Simulation summary

Task: estimate the GGA-PBE result for tetragonal Nb2RuCo (space group P4/mmm).
Answer: calculated band gap 0.0 eV

Task: estimate the HSE result for InGaAlN3 (space group P3m1).
Answer: calculated band gap 2.0 eV